First-principles data

| crystal | case | method | remark | result |
|---|---|---|---|---|
| aminated monoclinic HfO2(001), with 3.8 bridging NH2 and 3.8 bridging OH per nm² | reaction N-H* + HfCl4 → N-HfCl3* + HCl, 1.06 nm² cell | optB88-vdW//r2SCAN+rVV10 | r2SCAN+rVV10 missed its lab check on barriers; the slab has a lower form | activation energy Ea referenced to the adsorbed state 1.49 eV; ΔETS (vs. separated reactants) -0.66 eV |
| amorphous SiO2 with 4.1 OH per 100 Å² of surface | dicarbonyl(methylcyclopentadienyl)(nitrosyl)molybdenum adsorbed on a full inhibitor layer of acetic acid (bound by AcOH + OH* → C2H3O2* + H2O; 3.4 per nm²), less one molecule per cell,, 1.45 nm² cell | transition-state theory on rev-vdW-DF2//r2SCAN+rVV10 | not checked against measurements; one patch of a glass that a learned potential made; the slab has a lower form; with estimated vibrations | Arrhenius parameter Ea of molecular desorption at 250 °C 0.51 eV; log10 of the rate coefficient for molecular desorption in s⁻¹ at 150 °C 11.8; log10 of the rate coefficient for molecular desorption in s⁻¹ at 250 °C 13.0 |
| H/O/TiN(111) with a full O layer on the next-layer N sites and an H:O ratio of 1:3, H sitting on O | reaction O-H* + WCl5 → O-WCl4* + HCl, 0.93 nm² cell, gas at 10 Pa | transition-state theory on r2SCAN+rVV10 | this method missed its lab check on sticking probabilities; a lower path may exist; crowded by its periodic images; includes a surface proton's move; other bonds change too; the adsorbed molecule is an ion | Arrhenius activation energy of the reaction from the adsorbed state at 250 °C 1.08 eV; log10 of the prefactor of the reaction from the adsorbed state in s⁻¹ at 250 °C 13.6; log10 of the rate constant from the adsorbed state in s⁻¹ at 250 °C 3.2 |
| O-precovered W(110) (θ = 0.5 ML, threefold hollows, 2×1 structure) | reaction Ru(EtCp)2 → C14H17Ru* + H* (by C-H scission, with the H going to the surface's O; Ru(EtCp)2 = bis(ethylcyclopentadienyl)ruthenium), 1.13 nm² cell, gas at 10 Pa | transition-state theory on r2SCAN+rVV10 | this method missed its lab check on sticking probabilities; with estimated vibrations | log10 of the prefactor of the reaction from the adsorbed state in s⁻¹ at 250 °C 12.4; log10 of the rate constant from the adsorbed state in s⁻¹ at 250 °C 9.0 |
| clean Cu(111) surface | reaction [C6H6N]* + Ir(MeCp)(chd) → MeCp* + [C6H6N]Ir(chd) (Ir(MeCp)(chd) = (1,3-cyclohexadiene)(methylcyclopentadienyl)iridium) at a full inhibitor layer of aniline (bound by aniline → C6H6N* + ½ H2; 5.4 per nm²), 1.48 nm² cell, gas at 10 Pa | transition-state theory on r2SCAN+rVV10 | not checked against measurements; a surface atom is drawn up, over an unknown barrier; an inhibitor lifts off the surface, over an unknown barrier; from a constrained structure, not a true saddle; the final products' energy is unknown; with estimated vibrations | log10 of the net rate per site in s⁻¹ at 150 °C, for this reaction in the absence of competing ones -40.3; log10 of the net rate per site in s⁻¹ at 250 °C, for this reaction in the absence of competing ones -32.7; log10 of the net rate per site in s⁻¹ at 350 °C, for this reaction in the absence of competing ones -27.6 |
| clean Ru(0001) surface | reaction Cu(hfac)2 → C10HCuF12O4* + H* (by C-H scission; Cu(hfac)2 = bis(hexafluoroacetylacetonato)copper), 1.57 nm² cell | optB88-vdW//r2SCAN+rVV10 | r2SCAN+rVV10 missed its lab check on barriers; crowded by its periodic images; the adsorbed molecule has a nearly broken bond | activation energy Ea referenced to the adsorbed state 1.53 eV |